Al substituting for one Mo atom in the outermost plane of stepped Mo(321) | RPBE on rescaled rev-vdW-DF2 geometries (remark: the same calculation in rev-vdW-DF2 missed its lab check on pure metals) | substitution energy E_sub (Al on the Mo site, elemental solid reference states) -1.37 eV | segregation energy ΔE_seg referenced to a like site 4.0 Å beneath the surface (negative values favour this site) -0.87 eV
single Mg-for-Si substitution in the terminating Si plane of TaSi2(10-12) | RPBE on rescaled rev-vdW-DF2 geometries (remark: the same calculation in rev-vdW-DF2 missed its lab check on pure metals) | substitution energy E_sub (Mg on the Si site, elemental solid reference states) 1.06 eV | segregation energy ΔE_seg referenced to a like site 4.2 Å beneath the surface (negative values favour this site) -0.50 eV
substitutional Ru on one Al site 5.3 Å below the Al-terminated Al3Ta(110) surface | BEEF-vdW on rescaled rev-vdW-DF2 geometries (remark: the same calculation in rev-vdW-DF2 missed its lab check on pure metals) | substitution energy E_sub (Ru on the Al site, elemental solid reference states) 0.69 eV
substitutional Ta on one Si site 1.9 Å below the Si-terminated PtSi(011) surface, axes chosen so that b < a < c | rev-vdW-DF2 (remark: this method missed its lab check on pure metals) | substitution energy E_sub (Ta on the Si site, elemental solid reference states) 1.73 eV | segregation energy ΔE_seg referenced to a like site 5.1 Å beneath the surface (negative values favour this site) -0.14 eV
W in place of one Al atom 2.1 Å below the Al/Ru-terminated RuAl(110) surface | RPBE on rescaled rev-vdW-DF2 geometries (remark: the same calculation in rev-vdW-DF2 missed its lab check on pure metals) | substitution energy E_sub (W on the Al site, elemental solid reference states) 0.27 eV | segregation energy ΔE_seg referenced to a like site 4.2 Å beneath the surface (negative values favour this site) -0.02 eV
Br in place of one Si atom in the top plane of the Si-terminated NbSi2(10-12) surface, Br relaxes off the site | BEEF-vdW on rescaled rev-vdW-DF2 geometries (remark: the same calculation in rev-vdW-DF2 missed its lab check on pure metals) | ΔE for host + HBr(g) → host with Br replacing one Si + ½ H2(g) + Si(s) -1.06 eV | segregation energy ΔE_seg referenced to a like site 4.1 Å beneath the surface (negative values favour this site) -4.24 eV
Al substituting for one Si atom at a depth of 0.5 Å in Si-terminated tetragonal WSi2(112) | BEEF-vdW on rescaled rev-vdW-DF2 geometries (remark: the same calculation in rev-vdW-DF2 missed its lab check on pure metals) | substitution energy E_sub (Al on the Si site, elemental solid reference states) -0.02 eV | segregation energy ΔE_seg referenced to a like site 4.4 Å beneath the surface (negative values favour this site) -0.20 eV
O_Si defect 4.6 Å beneath the Si/Ti-terminated (131) surface of C54 TiSi2, axis convention a < b < c, O relaxes away from the substitutional site | BEEF-vdW on rescaled rev-vdW-DF2 geometries (remark: the same calculation in rev-vdW-DF2 missed its lab check on pure metals) | formation energy of substitutional O on the Si site relative to H2O(g) − H2(g) and Si(s) 1.98 eV
In in place of one Ir atom 4.6 Å below the stepped Ir(211) surface | RPBE on rescaled rev-vdW-DF2 geometries (remark: the same calculation in rev-vdW-DF2 missed its lab check on pure metals) | E_form(In_Ir) with respect to InH3(g) − 3/2 H2(g) and solid Ir -0.81 eV
Cu in place of one Ni atom 4.2 Å below the Al/Ni-terminated NiAl(110) surface | RPBE on rescaled rev-vdW-DF2 geometries (remark: the same calculation in rev-vdW-DF2 missed its lab check on pure metals) | reaction energy for substituting Cu for Ni, consuming solid Cu and forming ferromagnetic solid Ni 0.82 eV
Pt in place of one Ir atom 0.8 Å below the Si-terminated IrSi(011) surface, axes b < a < c | RPBE on rescaled rev-vdW-DF2 geometries (remark: the same calculation in rev-vdW-DF2 missed its lab check on pure metals) | substitution energy E_sub (Pt on the Ir site, elemental solid reference states) -0.49 eV | segregation energy ΔE_seg referenced to a like site 3.5 Å beneath the surface (negative values favour this site) -0.20 eV
Ag in place of one Al atom in the top plane of the Al/Sc-terminated Al3Sc(111) surface | rev-vdW-DF2 (remark: this method missed its lab check on pure metals) | substitution energy E_sub (Ag on the Al site, elemental solid reference states) 0.45 eV | segregation energy ΔE_seg referenced to a like site 4.9 Å beneath the surface (negative values favour this site) 0.16 eV
Mg in place of one Cu atom in the top plane of the Cu(110) surface | r²SCAN+rVV10 on rescaled rev-vdW-DF2 geometries (remark: the same calculation in rev-vdW-DF2 missed its lab check on pure metals) | substitution energy E_sub (Mg on the Cu site, elemental solid reference states) -0.82 eV | segregation energy ΔE_seg referenced to a like site 3.7 Å beneath the surface (negative values favour this site) -0.91 eV
substitutional Al on the Ni site 3.8 Å below the Ni-terminated δ-Ni2Si(100) surface, off-site relaxation of Al, indices for a cell with b < a < c | r²SCAN+rVV10 on rescaled rev-vdW-DF2 geometries (remark: the same calculation in rev-vdW-DF2 missed its lab check on pure metals; the clean slab may be magnetic; a host atom moved far off its site) | reaction energy for substituting Al for Ni, consuming solid Al and forming ferromagnetic solid Ni 0.65 eV
Si-terminated CoSi2(111) with one Co atom 3.8 Å below the surface replaced by Br | r²SCAN+rVV10 on rescaled rev-vdW-DF2 geometries (remark: the same calculation in rev-vdW-DF2 missed its lab check on pure metals; the thin clean slab is slightly more stable with its upper planes slid) | ΔE_sub for μ(Br) = E(HBr gas) − ½ E(H2 gas) and μ(Co) = E(FM solid Co) 4.10 eV
substitutional W on one Al site 5.4 Å below the Al-terminated Al3Ti(110) surface | rev-vdW-DF2 (remark: this method missed its lab check on pure metals) | substitution energy E_sub (W on the Al site, elemental solid reference states) 1.52 eV
W in place of one Si atom 1.4 Å below the Si-terminated MnP-type RhSi(011) surface, axes b < a < c | r²SCAN+rVV10 on rescaled rev-vdW-DF2 geometries (remark: the same calculation in rev-vdW-DF2 missed its lab check on pure metals; a whole plane shifted sideways, so it may depend on the slab's size) | substitution energy E_sub (W on the Si site, elemental solid reference states) 3.45 eV
Zn substituting for one Ni atom at a depth of 5.0 Å in Ni/Si-terminated NiSi(010), axes chosen so that b < a < c | BEEF-vdW on rescaled rev-vdW-DF2 geometries (remark: the same calculation in rev-vdW-DF2 missed its lab check on pure metals) | reaction energy for substituting Zn for Ni, consuming solid Zn and forming ferromagnetic solid Ni 2.07 eV
B in place of one Mo atom 2.4 Å below the Si-terminated hexagonal MoSi2(10-11) surface, B relaxes off the site | BEEF-vdW on rescaled rev-vdW-DF2 geometries (remark: the same calculation in rev-vdW-DF2 missed its lab check on pure metals; metastable, as the impurity lies lower away from the site) | E_form(B_Mo) with respect to BH3(g) − 3/2 H2(g) and solid Mo 2.99 eV
O_Rh in Rh(100) (site depth 1.8 Å), O displaced from the lattice site after relaxation | r²SCAN+rVV10 on rescaled rev-vdW-DF2 geometries (remark: the same calculation in rev-vdW-DF2 missed its lab check on pure metals; metastable, as the impurity lies over 1 eV lower away from the site) | formation energy of substitutional O on the Rh site relative to H2O(g) − H2(g) and Rh(s) 3.73 eV | segregation energy ΔE_seg referenced to a like site 3.7 Å beneath the surface (negative values favour this site) -0.05 eV
As in place of one Al atom 2.3 Å below the Al-terminated θ-CuAl2(001) surface | BEEF-vdW on rescaled rev-vdW-DF2 geometries (remark: the same calculation in rev-vdW-DF2 missed its lab check on pure metals; metastable, as the impurity lies lower away from the site) | E_form(As_Al) with respect to AsH3(g) − 3/2 H2(g) and solid Al -0.06 eV | segregation energy ΔE_seg referenced to a like site 4.7 Å beneath the surface (negative values favour this site) 0.05 eV
Si-terminated NiSi2(111) with one Ni atom 0.7 Å below the surface replaced by Rh | BEEF-vdW on rescaled rev-vdW-DF2 geometries (remark: the same calculation in rev-vdW-DF2 missed its lab check on pure metals) | reaction energy for substituting Rh for Ni, consuming solid Rh and forming ferromagnetic solid Ni -0.46 eV | segregation energy ΔE_seg referenced to a like site 3.8 Å beneath the surface (negative values favour this site) 0.11 eV
O in place of one Pt atom in the top plane of the Pt(111) surface, O relaxes off the site | BEEF-vdW on rescaled rev-vdW-DF2 geometries (remark: the same calculation in rev-vdW-DF2 missed its lab check on pure metals; metastable, as the impurity lies lower away from the site) | formation energy of substitutional O on the Pt site relative to H2O(g) − H2(g) and Pt(s) 2.07 eV | segregation energy ΔE_seg referenced to a like site 4.6 Å beneath the surface (negative values favour this site) -1.38 eV
single F-for-Rh substitution 2.3 Å under the mixed Al–Rh termination of RhAl(110), F displaced from the lattice site after relaxation | rev-vdW-DF2 (remark: this method missed its lab check on pure metals; metastable, as the impurity lies over 1 eV lower away from the site) | ΔE for host + HF(g) → host with F replacing one Rh + ½ H2(g) + Rh(s) 2.45 eV | segregation energy ΔE_seg referenced to a like site 4.3 Å beneath the surface (negative values favour this site) -0.57 eV